DFT results

crystal; method; result
rhombohedral CaCO₃(21-34) on SiC(110) (F-43m); r2SCAN+rVV10; "ideal work of separation 1.11 J/m2; d_min (film–substrate) 1.75 Å; interface dipole potential -1.19 eV"
trigonal SnSe₂(0001) with a rhombohedral GeTe(11-20) overlayer; r2SCAN+rVV10 with HSE06 band edges; "VBO (GeTe − SnSe₂) 0.895 eV; CBO (GeTe − SnSe₂) 0.332 eV"